{"compound": "macedonite (PTO)", "system": "point defect Ta_Pb", "method": "HSE06", "remark": "this charge state isn't settled", "closest tantalum–oxygen distance, charge state +3 [Å]": 2.04, "Ta dopant offset from the lattice site at q = +3 [Å]": 0.27, "closest tantalum–oxygen distance, charge state +2 [Å]": 2.11, "Ta dopant offset from the lattice site at q = +2 [Å]": 0.26}
{"compound": "ferroelectric LiNbO3", "space_group": "R3c", "system": "Ta on Li's site", "method": "DD-RSH-CAM", "remark": "this charge state isn't settled", "closest tantalum–oxygen distance, charge state +4 [Å]": 1.92, "Ta dopant offset from the lattice site at q = +4 [Å]": 0.06, "closest tantalum–oxygen distance, charge state +3 [Å]": 1.92, "Ta dopant offset from the lattice site at q = +3 [Å]": 0.09, "closest tantalum–oxygen distance, charge state +2 [Å]": 2.03, "Ta dopant offset from the lattice site at q = +2 [Å]": 1.65}
{"compound": "tetragonal perovskite BTO", "system": "point defect Taᵢ", "method": "r2SCAN", "remark": "the perfect host is probably unstable at 0 K; the guest may have taken a host atom's site; this charge state isn't settled", "closest tantalum–oxygen distance, charge state +5 [Å]": 1.87, "closest tantalum–oxygen distance, charge state +4 [Å]": 1.90}
{"compound": "zeta-niobium(V) oxide", "system": "point defect Taᵢ", "method": "HSE06", "remark": "the guest may have taken a host atom's site; this charge state isn't settled", "closest tantalum–oxygen distance, charge state +5 [Å]": 1.92, "closest tantalum–oxygen distance, charge state +3 [Å]": 1.82, "closest tantalum–oxygen distance, charge state +2 [Å]": 1.83, "closest tantalum–oxygen distance, charge state +1 [Å]": 1.83}
{"compound": "HfZrO4", "space_group": "Cmmm", "system": "Ta on Hf's site", "method": "DD-RSH-CAM", "closest tantalum–oxygen distance, charge state +1 [Å]": 1.99, "Ta dopant offset from the lattice site at q = +1 [Å]": 0.01, "closest tantalum–oxygen distance, charge state 0 [Å]": 2.02, "Ta dopant offset from the lattice site at q = 0 [Å]": 0.00, "closest tantalum–oxygen distance, charge state -1 [Å]": 2.11, "Ta dopant offset from the lattice site at q = -1 [Å]": 0.00}
{"compound": "cubic dysprosia", "system": "point defect Ta_Dy, on the 24d site with 6 O neighbours at a mean 2.28 Å", "method": "r2SCAN", "closest tantalum–oxygen distance, charge state +1 [Å]": 2.01, "Ta dopant offset from the lattice site at q = +1 [Å]": 0.05, "closest tantalum–oxygen distance, charge state 0 [Å]": 1.98, "Ta dopant offset from the lattice site at q = 0 [Å]": 0.54, "closest tantalum–oxygen distance, charge state -1 [Å]": 1.98, "Ta dopant offset from the lattice site at q = -1 [Å]": 0.62}
{"compound": "t-zirconium dioxide", "system": "point defect Ta_Zr", "method": "DD-RSH-CAM", "remark": "this charge state isn't settled", "closest tantalum–oxygen distance, charge state -3 [Å]": 2.05, "Ta dopant offset from the lattice site at q = -3 [Å]": 0.55}
{"compound": "rutile titania", "system": "point defect Ta_Ti", "method": "r2SCAN", "closest tantalum–oxygen distance, charge state 0 [Å]": 1.95, "Ta dopant offset from the lattice site at q = 0 [Å]": 0.03}
{"compound": "tungsten(VI) oxide (WO₃)", "space_group": "P2₁/c", "system": "point defect Taᵢ", "method": "DD-RSH-CAM", "remark": "this charge state isn't settled", "closest tantalum–oxygen distance, charge state +5 [Å]": 1.94}
{"compound": "monoclinic HfO2", "space_group": "P21/c", "system": "interstitial Ta", "method": "DD-RSH-CAM", "closest tantalum–oxygen distance, charge state +5 [Å]": 1.88, "closest tantalum–oxygen distance, charge state +4 [Å]": 1.94, "closest tantalum–oxygen distance, charge state +3 [Å]": 2.01, "closest tantalum–oxygen distance, charge state +2 [Å]": 2.08, "closest tantalum–oxygen distance, charge state +1 [Å]": 2.07, "closest tantalum–oxygen distance, charge state 0 [Å]": 2.06}
{"compound": "cubic Y2O3", "space_group": "Ia-3", "system": "interstitial Ta", "method": "r2SCAN", "closest tantalum–oxygen distance, charge state -1 [Å]": 2.32}
{"compound": "YAG (Y3Al5O12)", "space_group": "Ia-3d", "system": "Ta on Y's site", "method": "DD-RSH-CAM", "closest tantalum–oxygen distance, charge state -1 [Å]": 2.22, "Ta dopant offset from the lattice site at q = -1 [Å]": 0.25}
{"compound": "α-TeO2", "space_group": "P41212", "system": "interstitial Ta", "method": "r2SCAN", "remark": "this charge state isn't settled", "closest tantalum–oxygen distance, charge state +5 [Å]": 1.86, "closest tantalum–oxygen distance, charge state +3 [Å]": 1.83, "closest tantalum–oxygen distance, charge state +1 [Å]": 1.94}
{"compound": "rutile germania", "space_group": "P4₂/mnm", "system": "point defect Ta_Ge", "method": "HSE06", "closest tantalum–oxygen distance, charge state +1 [Å]": 1.95, "Ta dopant offset from the lattice site at q = +1 [Å]": 0.00, "closest tantalum–oxygen distance, charge state 0 [Å]": 1.99, "Ta dopant offset from the lattice site at q = 0 [Å]": 0.00}
{"compound": "β-gallium(III) oxide", "system": "point defect Taᵢ", "method": "DD-RSH-CAM", "remark": "this charge state isn't settled", "closest tantalum–oxygen distance, charge state +5 [Å]": 1.96, "closest tantalum–oxygen distance, charge state +3 [Å]": 1.88}
{"compound": "alpha-Al2O3", "space_group": "R-3c", "system": "Ta on Al's site", "method": "DD-RSH-CAM", "closest tantalum–oxygen distance, charge state +2 [Å]": 1.90, "Ta dopant offset from the lattice site at q = +2 [Å]": 0.03, "closest tantalum–oxygen distance, charge state +1 [Å]": 1.90, "Ta dopant offset from the lattice site at q = +1 [Å]": 0.07, "closest tantalum–oxygen distance, charge state 0 [Å]": 2.03, "Ta dopant offset from the lattice site at q = 0 [Å]": 0.06}